Calculated properties

When an isolated sheet of HfTaTe4 (+1% in-plane biaxial strain) is calculated with GGA-PBEsol, the electron work function is 4.55 eV. We ran GFN1-xTB (tight binding) on TiMo2S3Se3 [P3m1] (remark: doubtful: it relaxed to a cell whose proportions differ from the given one's by over 8%) and found that its electronic DOS in a window of about ±0.2 eV centered on the Fermi energy is 0.270 states/eV per atom, its arithmetic mean of the Voigt and Reuss shear moduli is 16.34 GPa, its VRH Young's modulus is 44.19 GPa, its elastic tensor component C11 is 127.9 GPa, its elastic tensor component C12 is 40.94 GPa and its elastic tensor component C13 is 15.63 GPa. We ran GGA-PBEsol on MoGeSi [I4mm] and found that its heat of formation is -0.40 eV atom⁻¹. We ran r²SCAN on CoAgCu2 [P6/mmm] and found that its electronic DOS in a window of about ±0.4 eV centered on the Fermi energy is 0.536 states/eV per atom, its near-E_F spin polarization is -47.24 % and its highest spin moment of any atom is 2.010 Bohr magnetons.